Q: What does rev-vdW-DF2 give for Br2 Ca2 Po1 (space group No. 166)?
A: The computed band gap of a free layer is 2.30 eV.

Q: What does rev-vdW-DF2 give for Cl1 Ge2 I1 N2 (space group No. 7)?
A: The computed band gap of a free layer is 2.38 eV.

Q: What does r2SCAN+rVV10 give for lutetium oxychloride (LuOCl) (space group No. 166)?
A: The computed band gap of a free layer is 5.06 eV.

Q: What does vdW-DF3-opt2 give for indium oxybromide (InOBr) (space group No. 59)?
A: The computed band gap of a free layer is 2.28 eV.